ZnEt2 adsorbed on hydroxylated monoclinic HfO2(-111), with 2.3 terminal OH and 2.3 bridging OH per nm², molecularly adsorbed at 0.76 per nm² by r²SCAN+rVV10 → shortest bond from adsorbate C to surface Hf 2.61 Å, shortest bond from adsorbate H to surface Hf 2.29 Å, shortest bond from adsorbate Zn to surface O 2.05 Å, largest change in Zn-C bond length on adsorption 0.136 Å, largest change in C-H bond length on adsorption 0.010 Å
CH3CH2CH2 on the Hf/N-terminated (100) surface of HfN by rev-vdW-DF2 (remark: the program warned about an electronic state) → shortest bond from adsorbate C to surface Hf 2.31 Å, shortest bond from adsorbate H to surface Hf 2.33 Å, longest C-C bond length within the adsorbate 1.54 Å